## Sr2CoO2Cl2 (I4/mmm), at a temperature of 300 K
r2SCAN+U results
intragrain lattice thermal conductivity along a for a grain size of 100 nm: 4.2 W m-1 K-1
lattice thermal conductivity κ_L of an individual 100 nm crystallite along the b axis: 4.2 W m-1 K-1
intragrain lattice thermal conductivity along c for a grain size of 100 nm: 0.86 W m-1 K-1

## K2Ge(IO3)6 (R-3), at a temperature of 300 K
r2SCAN meta-GGA results
intragrain lattice thermal conductivity along a for a grain size of 100 nm: 1.4 W m-1 K-1
lattice thermal conductivity κ_L of an individual 100 nm crystallite along the b axis: 1.4 W m-1 K-1
intragrain lattice thermal conductivity along c for a grain size of 100 nm: 1.2 W m-1 K-1

## strontium zirconium oxide Sr2Zr3O8 (C2/m), at a temperature of 600 K
r2SCAN meta-GGA results
intragrain lattice thermal conductivity along a for a grain size of 100 nm: 2.0 W m-1 K-1
lattice thermal conductivity κ_L of an individual 100 nm crystallite along the b axis: 2.8 W m-1 K-1
intragrain lattice thermal conductivity along c for a grain size of 100 nm: 3.0 W m-1 K-1

## manganese aluminum fluoride MnAlF5 (C2/c), at a temperature of 300 K
r2SCAN+U results
intragrain lattice thermal conductivity along a for a grain size of 100 nm: 3.0 W m-1 K-1
lattice thermal conductivity κ_L of an individual 100 nm crystallite along the b axis: 1.6 W m-1 K-1
intragrain lattice thermal conductivity along c for a grain size of 100 nm: 3.5 W m-1 K-1